Simulation summary

Nb1 S4 W1 (Cm), Ta_Nb (site 1 of 2), site fraction 1/6 by DFT-LDA (remark: doubtful: it includes the strain energy of another functional's geometry) → substitution energy 0.06 eV
Ir1 Pt1 Rh1 Y3 Zn3 (P3), Pd_Rh, site fraction 1/6 by DFT (PBEsol) → substitution energy -0.26 eV
Cu2 Ge2 Np1 (I4/mmm), Ni_Cu, site fraction 1/10 by r2SCAN meta-GGA (remark: doubtful: it includes the strain energy of another functional's geometry) → substitution energy -0.20 eV
Ge1 Ir2 La1 Sn1 (P4/nmm), Al_Ge, site fraction 1/8 by optB88-vdW (remark: doubtful: it includes the strain energy of another functional's geometry) → substitution energy -0.48 eV
Sb6 Sc1 Y5 (C2/m), Ge_Sb (site 2 of 2), site fraction 1/18 by HSE06 hybrid DFT → substitution energy 1.30 eV
Bi1 Cs2 Li1 (Cmcm), As_Bi, site fraction 1/8 by SevenNet-0+D3(BJ) (machine-learned potential) → substitution energy 0.04 eV
β-Nb2C (P-31m), Ce substituting for Nb, 1 in 18 by r2SCAN meta-GGA → substitution energy 2.51 eV
Cr1 N6 Ti5 (C2/m), Hf_Ti (site 3 of 3), site fraction 1/15 by MS-B86bl (remark: not the ground state; doubtful: it includes the strain energy of another functional's geometry) → substitution energy 0.09 eV